Computed values

| Compound | Space group | Theory | Formation energy [eV atom⁻¹] |
|---|---|---|---|
| CoAu3(NH3)6(CN)6·2H2O | P-1 | r2SCAN+rVV10 | -0.25 |
| AgPd7Ge2 | I4/mmm | r²SCAN | -0.33 |
| FeMnTiGe | F-43m | r²SCAN | -0.25 |
| Tl3CeAc2Se6 | C2/m | r2SCAN+rVV10 | -1.62 |
| Ni2CoMn | I4/mmm | r²SCAN | -0.09 |
| C9H11O3N | P1 | r2SCAN+rVV10 | -0.30 |
| UBaCsO4 | I4mm | r2SCAN+U | -3.10 |
| ordered FrBr0.4Cl0.6 | C2/m | r2SCAN+rVV10 | -2.08 |
| C12H14I2N2 | P21/c | r2SCAN+rVV10 | -0.07 |
| Au2Pd3Ca | P6/mmm | r²SCAN | -0.48 |
| InLa4Te3 | I4/mmm | r2SCAN+rVV10 | -1.56 |
| Pt5NiFe6 | Immm | r²SCAN | -0.30 |